First-principles data

* SrBaP4O12 [P2/m]: MACE-MPA-0+D3(BJ) (machine-learned potential) enthalpy of formation -2.50 eV/atom
* CSi9 [I-4m2]: DFT (PBEsol) enthalpy of formation 0.16 eV/atom